Simulation summary

Crystal & Case & Functional & Remark & log k (base 10, k in s⁻¹) for the surface reaction from the adsorbed state at 250 °C \\
\hline
amorphous SiO2 with 4.1 OH per 100 Å² of surface & reaction O-[C5H13O2Si]* + Ru(EtCp)(dmpd) → O-Ru(EtCp)* + [C5H13O2Si]dmpd (Ru(EtCp)(dmpd) = (2,4-dimethylpentadienyl)(ethylcyclopentadienyl)ruthenium) at a full inhibitor layer of trimethoxy(propyl)silane (bound by Si(nPr)(OMe)3 + H* → SiC5H13O2* + CH4O; 2.8 per nm²), at a gas pressure of 10 Pa, in a 1.45 nm² simulation cell & transition-state theory on HSE06-D3(BJ)//r²SCAN+rVV10 & not checked against measurements; a structure isn't fully relaxed; from a constrained structure, not a true saddle; one patch of a glass that a learned potential made; the slab has a lower form; with estimated vibrations & -42.6 \\
amorphous HfO2 with 6.7 OH per nm² & reaction Ru(tmm)(CO)3 → Ru(tmm)(CO)2* + CO (Ru(tmm)(CO)3 = tricarbonyl(trimethylenemethane)ruthenium) at a full inhibitor layer of 3-hexyne (bound by hexyne + H* → C6H11*; 2.5 per nm²), 1.19 nm² cell, gas at 10 Pa & transition-state theory on rev-vdW-DF2//r²SCAN+rVV10 & not checked against measurements; a higher saddle may lie on the way; from a constrained structure, not a true saddle; one patch of a glass that a learned potential made; with estimated vibrations & -22.0 \\
amorphous Al2O3 with 7.2 OH per 100 Å² of surface & reaction benzotriazole → C6H4N3* + H* (by N-H scission), at a gas pressure of 10 Pa, in a 1.11 nm² simulation cell & transition-state theory on ωB97M-V//r²SCAN+rVV10 & r2SCAN+rVV10 missed its lab check on sticking probabilities; a higher saddle may lie on the way; includes a surface proton's move; one patch of a glass that a learned potential made; other bonds change too; the slab has a lower form; with estimated vibrations & 7.4 \\
a-Si3N4 with 4.3 NH2/nm² and 4.3 NH/nm² & reaction N-H* + CoCp(CO)2 → N-Co(CO)2* + CpH (CoCp(CO)2 = dicarbonyl(cyclopentadienyl)cobalt), at a gas pressure of 10 Pa, in a 1.16 nm² simulation cell & transition-state theory on HSE06-D3(BJ)//r²SCAN+rVV10 & r2SCAN+rVV10 missed its lab check on sticking probabilities; its edge-sharing tetrahedra may be unusually reactive; one patch of a glass that a learned potential made; the slab has a lower form; with estimated vibrations & -5.1 \\